At the r²SCAN+rVV10 level, Ru substituting for In (site 1 of 2) in bixbyite In2O3 in Ia-3 (1 in 16) (remark: doubtful: the run may have ended in a false, metastable or unconverged electronic or spin state) shows a net spin magnetisation per cell of 1.074 Bohr magnetons and a highest spin magnetic moment among all atomic sites of 0.806 Bohr magnetons.
According to HISS, Te_S (next to 1 Mg and 3 Zn) in MgZn₂S₂Se in Cm, #8 (1 out of 12) has a calculated widest DOS gap near the Fermi level E_F of 3.537 eV and a calculated highest occupied to lowest unoccupied eigenvalue gap of 3.537 eV.
According to r2SCAN meta-GGA, CoAuSn₂ in P3̄m1, #164 has a D(E) averaged from about 0.4 eV below to about 0.4 eV above E_F of 0.554 states/eV per atom.
According to DFT (PBEsol), the (112̄0) surface plane of HgAs₂ in P3̄m1, #164 (t_film = 5.5 Å) has a mean nearest-neighbor separation of 2.618 Å, a film thickness (nucleus to nucleus) of 3.817 Å and a min. internuclear distance of 2.428 Å.